Formula & Space group & Method & Result \\
\hline
Ca2YScTe4 & P2/m & r2SCAN+rVV10 & main component V_zz of the EFG tensor at Y -0.42 ×10²¹ V/m²; electric field gradient asymmetry η at the yttrium nucleus 0.78; main component V_zz of the EFG tensor at Sc -0.37 ×10²¹ V/m²; electric field gradient asymmetry η at the scandium nucleus 0.09; size of the Sc NMR quadrupolar coupling C_Q 1.99 MHz; highest Sc NQR frequency 0.427 MHz \\
Sc4SnC2Bi & P-6m2 & r²SCAN & occupied C 2p band centre relative to E_F -2.27 eV; Bi 6s electron count per atom (filled states) 1.8; occupied Bi 6s band centre relative to E_F -11.44 eV; Bi 6p electron count per atom (filled states) 3.6; occupied Bi 6p band centre relative to E_F -3.22 eV \\
Cs2Dy2HfS6 & C2/m & r2SCAN+rVV10 shifted to the HSE06 gap & index of refraction at 589 nm for light polarized perpendicular to the ab-plane 2.22; n (E ∥ a, λ = 589 nm) 2.38; refractive index along the b axis at 589 nm 2.38 \\
Sr2IrPd3Ge4 & P-4m2 & r²SCAN & Ir 5d electron count per atom (filled states) 8.1; occupied Ir 5d band centre relative to E_F -2.97 eV; Pd 4d electron count per atom (filled states) 9.3; occupied Pd 4d band centre relative to E_F -3.65 eV; Ge 4s electron count per atom (filled states) 1.5; occupied Ge 4s band centre relative to E_F -8.81 eV \\
RuBr2Cl2 & Cmmm & r2SCAN+rVV10 & hull distance 0.0 meV atom⁻¹; cohesive energy E_c 3.04 eV/atom; crystallographic density D_x 4.40 g/cm^3 \\
KTi(SO4)2·H2O & P21/m & r2SCAN+U shifted to the HSE06 gap & direct optical absorption onset E_onset at 1 μm⁻¹ 5.21 eV; calculated onset–gap separation (E_onset − E_gap) 2.03 eV; direct optical absorption onset E_onset at 10 μm⁻¹ 5.56 eV; linear absorption coefficient (direct transitions, 589 nm) 0.00 per μm; theoretical maximum power conversion efficiency of a 0.5 μm thick solar cell from direct absorption 0.5 % \\
TlHg3Cl7 & C2/m & r2SCAN+rVV10 & shortest Hg–Cl bond length 2.34 Å; shortest Tl–Cl bond length 3.15 Å \\
LiScCr2O8 & I-4m2 & r²SCAN & main component V_zz of the EFG tensor at Li 0.121 ×10²¹ V/m²; electric field gradient asymmetry η at the lithium nucleus 0.00; size of the Li NMR quadrupolar coupling C_Q 0.117 MHz; highest Li NQR frequency 0.059 MHz; main component V_zz of the EFG tensor at Sc 2.68 ×10²¹ V/m²; electric field gradient asymmetry η at the scandium nucleus 0.00 \\
Ti5Rh6Ge & P2/m & r²SCAN & Ti 3d partial density of states at the Fermi level per eV per Ti atom 0.47; Rh 4d partial density of states at the Fermi level per eV per Rh atom 0.18; Ge 4s partial density of states at the Fermi level per eV per Ge atom 0.005; Ge 4p partial density of states at the Fermi level per eV per Ge atom 0.16 \\
SrMg4Sn2 & P42/mnm & r²SCAN & Sr 4d partial density of states at the Fermi level per eV per Sr atom 0.62; Sn 5s partial density of states at the Fermi level per eV per Sn atom 0.032; Sn 5p partial density of states at the Fermi level per eV per Sn atom 0.31 \\
BaLaAgS3 & C2/m & r2SCAN+rVV10 & second-order elastic constant C44 39.3 GPa; second-order elastic constant C55 22.2 GPa; second-order elastic constant C66 24.7 GPa; second-order elastic constant C15 1.1 GPa; second-order elastic constant C25 -2.7 GPa; second-order elastic constant C35 -4.0 GPa \\
Ca3AlSn2 & Pnma & r²SCAN & main component V_zz of the EFG tensor at Al 0.68 ×10²¹ V/m²; electric field gradient asymmetry η at the aluminum nucleus 0.46; size of the Al NMR quadrupolar coupling C_Q 2.39 MHz; highest Al NQR frequency 0.692 MHz \\
ScAg3In & Cmcm & r²SCAN & intraband plasma frequency 3.93 eV; v_F,rms 6.54 ×10⁵ m/s; figure of merit ρ_0λ 22.2 ×10⁻¹⁶ Ω m²; plasma frequency along the direction where it is lowest 2.58 eV; plasma frequency along the direction where it is highest 5.03 eV; best-axis ρλ 15.1 ×10⁻¹⁶ Ω m² \\
ScAg3Zn4 & P4/mmm & r²SCAN & wavelength of the reflectance dip 480 nm; R at the reflectance dip 49 % \\
Sr3ZnON2 & P4/mmm & HSE & calculated minimum vertical gap between the valence and conduction bands 1.95 eV; calculated band gap in the presence of spin-orbit coupling 1.83 eV \\
Sc2Ta2C3 & C2/m & r²SCAN & shear elastic modulus 132 GPa; tensile modulus 316 GPa; Poisson's ratio 0.20; crystallographic density D_x 8.55 g/cm^3; bulk modulus under hydrostatic loading 168 GPa; A_U 0.46 \\
Zr2TiIr9 & P4/mmm & r²SCAN & shortest Ir–Ir distance 2.71 Å; shortest Ti–Ir bond length 2.71 Å; shortest Zr–Ir bond length 2.77 Å \\
CuAu-I Ga0.5Al0.5As & - & r2SCAN shifted to the HSE06 gap & calculated onset–gap separation (E_onset − E_gap) 0.11 eV; direct optical absorption onset E_onset at 10 μm⁻¹ 2.92 eV; linear absorption coefficient (direct transitions, 589 nm) 2.4 per μm; theoretical maximum power conversion efficiency of a 0.5 μm thick solar cell from direct absorption 21.5 % \\
SrAuO2 & Pmma & r²SCAN & Im ε_inter at ħω = 0.5 eV 0.50; Im ε_inter at ħω = 0.75 eV 0.05; Im ε_inter at ħω = 1 eV 0.00; Im ε_inter at ħω = 1.25 eV 0.00; Im ε_inter at ħω = 1.5 eV 0.08; Im ε_inter at ħω = 2 eV 0.77 \\
Ti2VNi9 & P4/mmm & r²SCAN & bare Drude plasma energy 2.55 eV; lowest bare plasma energy over all polarisations 2.21 eV; lowest volume plasmon energy E_p 11.07 eV; solar energy absorption of an opaque layer 36 %; T_vis of a 10 nm film 8 %; hyperbolic bandwidth 0.00 eV \\
Rb2MnVS4 & Fddd & r2SCAN+rVV10 & largest sphere-integrated spin magnetic moment 3.79 Bohr magnetons \\
Na2ScPaTe4 & P2/m & r2SCAN+rVV10 & volume per atom 30.1 Å³/atom \\
LaAgO3 & Pbcm & r²SCAN & avg. Bader charge (Ag) 1.13 e; avg. Bader charge (La) 2.19 e; avg. Bader charge (O) -1.11 e \\
BiSc4Te2Se & P2/m & r²SCAN & average imaginary part of the interband relative permittivity (800–2500 nm) 16 \\